compound & symmetry & case & theory & remark & result & experiment \\
\hline
ClCO + Cl⁻ channel of DEA to gaseous COCl$_{2}$ & - & - & CCSD(T)//ωB97X-D3(BJ) & not checked against measurements & thermodynamic threshold (T = 0 K) -0.31 eV & - \\
α-quartz SiO$_{2}$ & - & C$_{\mathrm{Si}}$–Mg$_{\mathrm{Si}}$ center, charge -1, spin 1/2, about C1 symmetry, nucleus: O with 1 Si at 1.66 Å, with the most spin & r²SCAN on HSE06 geometries & - & ¹⁷O C$_{Q}$ -15.0 MHz; Voronoi spin population of the atom 0.893 electrons & - \\
wurtzite AlN & P6$_{3}$mc, no. 186 & point defect N$_{\mathrm{Al}}$, charge -2, spin 1, about Cs symmetry, nucleus: N with 1 N at 1.33 Å, part of the defect and with the most spin & HSE06 hybrid DFT & - & ¹⁴N isotropic hyperfine coupling constant 25.6 MHz; ¹⁴N anisotropic hyperfine constant b (A∥ = a + 2b) -19.5 MHz; e²Qq/h (¹⁴N) 0.73 MHz; η 0.75; Voronoi spin population of the atom 1.363 electrons; s contribution to the site's PAW-sphere spin magnetisation 0.035 electrons & - \\
Ni3Ga & Pm-3m & antiphase boundary on (001), with a shift of 1/2[110] & r2SCAN meta-GGA & rough & excess volume per unit fault area, ΔV/A -0.08 Å & - \\
an adlayer of CH3C on Si-terminated PtSi(011) (axes b < a < c) & - & 1.58 nm² cell & rev-vdW-DF2 & not checked against measurements; the surface itself rearranges; at best metastable in rev-vdW-DF2 & average formation energy per adsorbed species at 5.1 per square nanometre, relative to CH$_{4}$ and H$_{2}$ in the gas phase 2.40 eV; average formation energy per adsorbed species at 8.2 per square nanometre, relative to CH$_{4}$ and H$_{2}$ in the gas phase 2.60 eV & - \\
amorphous In-Ga-Zn-O (In:Ga:Zn = 1:1:2) & - & Zn atom (with a share of the trapped electrons; neighbours O at 1.97, 2.01 and 2.11 Å; nearest metal Ga at 2.57 Å; 3.63 Å from the defect) at interstitial H (charge -1; as a hydroxyl; nearest metals Zn at 2.4 Å, Zn at 2.5 Å, In at 2.7 Å, Zn at 2.8 Å and Zn at 3.3 Å) & r2SCAN meta-GGA & such values missed their lab check; a learned potential made the glass; metals trap two of the electrons, and in HSE06 such forms are almost never as stable as charge +1; includes a lasting rearrangement of the glass & C_Q(⁶⁷Zn) -14.6 MHz; quadrupole asymmetry parameter η 0.76 & - \\
Si–Si bond scission by HF$_{2}$⁻ in water for the silicon model cluster Si(SiH$_{3}$)$_{2}$(OH)–SiH$_{3}$ & - & 2 added explicit waters, c(etchant) = 1 mol/L, along the associative path & LC-ωPBE-D3(BJ)/SMD//B3LYP-D4 & this method missed its lab check & Gibbs energy of activation at 25 °C taken as the largest increase from the reactants or any preceding minimum 95.7 kJ mol⁻¹; log₁₀(k$_{TST}$/s⁻¹) per bond (25 °C, [etchant] = 1 M) -4.0 & - \\
diamond cubic Si & Fd-3m & Co on Si's site, in its lowest form at each charge & HSE06 hybrid DFT & - & (1−/2−) defect level above the top of the valence band 0.92 eV; pressure coefficient of ε(-1/-2) − E$_{V}$ 11 meV/GPa; ∂(E$_{CBM}$ − ε(-1/-2))/∂P -28 meV/GPa & Si (Fd-3m): defect level below the conduction band 0.53 eV (for Co, acceptor, Co2- level) \\
dissociation of adsorbed CH$_{3}$CH(CH$_{3}$)NC(CH$_{3}$)NC(CH$_{3}$)CH$_{3}$ into adsorbed CH$_{3}$CH(CH$_{3}$)NC(CH$_{3}$)NC(CH$_{2}$)CH$_{3}$ and H on Cu(111) & - & - & harmonic transition-state theory on rev-vdW-DF2 & this method missed its lab check on barriers & log10(k$_{1}$/s⁻¹), forward step, T = 200 °C 9.0; log10(k$_{1}$/s⁻¹), forward step, T = 300 °C 9.9; log10(k$_{1}$/s⁻¹), forward step, T = 400 °C 10.6; log10 of the site-normalized backward rate constant in s⁻¹ at unit coverages, 300 °C 7.5; log10 of the probability of reaction per surface impingement from the gas at 300 °C -1.3 & - \\
single Sn atom on free-standing graphene with a six-atom vacancy (one ring removed) whose 6 edge atoms are each terminated by one H & - & adsorption minimum, periodically repeated 72-atom sheet & r²SCAN+rVV10 & - & work function on the adatom side of the sheet 4.02 eV & - \\
Mo(111) slab with a single Br-for-Mo substitution at 0.7 Å depth & - & structural relaxation displaces bromine from the site & r²SCAN+rVV10 on rescaled rev-vdW-DF2 geometries & the same calculation in rev-vdW-DF2 missed its lab check on pure metals & reaction energy for substituting Br for Mo, consuming HBr(g) and yielding ½ H$_{2}$(g) and Mo(s) -1.24 eV; segregation energy ΔE$_{seg}$ referenced to a like site 5.2 Å beneath the surface (negative values favour this site) -5.53 eV & - \\
amorphous In-Ga-Zn oxide (In:Ga:Zn = 1:4:1) & - & Ga atom (bonded to 4 O at 1.81 to 1.89 Å), defect-free, quenched sample 1 & r2SCAN meta-GGA & such values missed their lab check; a learned potential made the glass; the sign means little, as η is near 1 & quadrupole interaction constant C_Q of the ⁷¹Ga nucleus -15.3 MHz; quadrupole asymmetry parameter η 0.91 & - \\
gas-phase dissociation Mg(EtCp)⁻ → Mg + EtCp⁻ & - & - & ωB97M-V//ωB97X-D3(BJ) & not checked against measurements & reaction energy for dissociation at 0 K 1.07 eV & - \\
hydroxylated rutile SnO$_{2}$(110) with 4.7 terminal OH and 4.7 bridging OH per nm², with H$_{2}$ adsorbed & - & intact molecule, surface coverage 0.78 nm^-2 & RPBE-D3//r²SCAN+rVV10 & not checked against measurements; depends on the slab's thickness & E$_{ads}$ (negative for stable adsorption) -0.08 eV & - \\
ZnInGaO4 & R3m & Hf on Ga's site, ordered model, charge +1, no free-carrier scattering, 1e20 defects/cm³, averaged over directions & PBEsol (partly with r²SCAN force constants) + T-matrix and Boltzmann transport & the same calculation in r2SCAN missed its lab check on dopants that give free carriers; the defect's scattering is probably a little low; the real, disordered material conducts heat much less well & LTC at 300 K with the defect modelled solely by changes in interatomic force constants 22.4 W/(m K) & - \\
Y$_{2}$Au$_{2}$Sn & P4$_{2}$/mnm, no. 136 & DFT-r2SCAN optimised crystal structure & LAK + Boltzmann transport with a constant mean free path & the same calculation in r2SCAN missed its lab check; so anisotropic that a polycrystal's value can lie far from the mean & n$_{H}$(295 K) from the magnitude of the mean Hall coefficient 2.36 ×10²² cm⁻³; μ$_{H}$(295 K) per nm of mean free path 0.979 cm² V⁻¹ s⁻¹ & - \\
polar orthorhombic (Pca21) ZrO$_{2}$ with Gd on 6.25% of the cation sites and compensating vacancies on 1.56% of the O sites & - & uniform switching with polar-spacer interchange, (001) film, ε$_{biax}$ = -2%, one quasirandom Zr$_{30}$Gd$_{2}$O$_{63}$ cell & DFT-LDA & not checked against measurements & activation barrier for ferroelectric switching 22.7 meV per formula unit; energy offset of the reversed-polarization state from the starting state, without dopant migration 17.5 meV per formula unit; spontaneous polarisation along c, taken as half the switched charge 46.6 μC/cm2 & - \\
amorphous In-Ga-Zn-O (In:Ga:Zn = 3:2:1) & - & O atom (bonded to 3 In; 3.61 Å from the defect) at interstitial H (charge -1; as H on metal; nearest metals Zn at 1.8 Å, In at 1.9 Å, Ga at 2.9 Å, Zn at 3.1 Å and In at 3.1 Å) & r2SCAN meta-GGA & such values missed their lab check; a learned potential made the glass; usually not the lowest form at this charge & C_Q(¹⁷O) 5.55 MHz; quadrupole asymmetry parameter η 0.79 & - \\
gas-phase reaction NiCp2 + H2O → NiCp(OH) + CpH & - & - & ωB97M-V//PBE0-D3(BJ) & not checked against measurements; unsure, as CCSD(T) disagrees; the barrier from the reactants' complex may be much higher & one-step activation enthalpy at 298 K relative to the separated reactants 104.8 kJ mol⁻¹; activation Gibbs energy ΔG‡ at 298 K and 1 bar for a single step, with separated reactants as the zero of energy 143 kJ mol⁻¹; activation Gibbs energy ΔG‡ at 500 K and 1 bar for a single step, with separated reactants as the zero of energy 170 kJ mol⁻¹; activation Gibbs energy ΔG‡ at 700 K and 1 bar for a single step, with separated reactants as the zero of energy 197 kJ mol⁻¹ & - \\
HfO$_{2}$ on In$_{3}$GaZn$_{2}$O$_{8}$ (both amorphous) & - & Zn atom (bonded to 3 O at 1.98 to 2.13 Å and 1 Ga at 2.48 Å; 3.0 Å from the defect's centre; 1.3 Å into the amorphous In3GaZn2O8 from the interface) at an O vacancy with added H (charge +1; 0.4 Å into the amorphous HfO2 from the interface) in a stack & HSE06 ΔSCF & atoms' shifts narrowly missed their lab check; one small model of the interface; atoms move off their sites; the passivant doesn't stay bonded at the defect & Zn 2p core-electron binding energy shift (ΔCEBE), zeroed at the interior average of the amorphous In$_{3}$GaZn$_{2}$O$_{8}$ film without the defect 0.16 eV & - \\
4H-SiC & P6$_{3}$mc, no. 186 & vanadium dopant on a silicon site next to hydrogen in an interstitial position, 4H polytype, charge 0, Cs symmetry, local vibrational mode: the highest of 3, mainly a stretch of C-H & r2SCAN meta-GGA & - & fraction of the mode's kinetic energy localized on the defect's H atom 0.94; squared amplitude of the normalized mass-weighted eigenvector on a C atom 1.11 Å from the defect H 0.07; polar angle θ of the displacement relative to c (defect H) 21 deg & - \\
gas-phase fragmentation of precursor ion RhI(CO)$_{3}$⁺ to product ion RhI(CO)$_{2}$⁺ and neutral CO & - & - & ωB97M-V//ωB97X-D3(BJ) & not checked against measurements & reaction energy for dissociation at 0 K 1.55 eV & - \\
the gas-phase dissociative ionization e⁻ + AlH2(OiPr) → AlH2⁺ + OiPr + 2 e⁻ & - & - & PBE0-D3(BJ)//ωB97X-D3(BJ) & not checked against measurements & thermodynamic threshold (T = 0 K) 11.94 eV & - \\
amorphous In-Ga-Zn-O (In:Ga:Zn = 1:3:2) & - & H atom (neighbours Ga at 1.69 Å (which has 4 O), Zn at 1.85 Å (4 O), Zn at 1.87 Å (5 O); nearest O at 2.23 and 2.33 Å) at an O vacancy holding one H (charge -1; as H on metal; the missing O was bonded to 1 Ga and 3 Zn; nearest metals Ga at 1.6 Å, Zn at 1.6 Å, Ga at 2.0 Å, Ga at 3.2 Å and Ga at 3.3 Å) & LAK on r²SCAN geometries & such values missed their lab check, which had only other elements; a learned potential made the glass; it may ionize in a larger cell; metals trap two of the electrons, and in HSE06 such forms are almost never as stable as charge +1 & quadrupolar coupling C_Q(²H) -0.041 MHz; quadrupole asymmetry parameter η 0.59 & - \\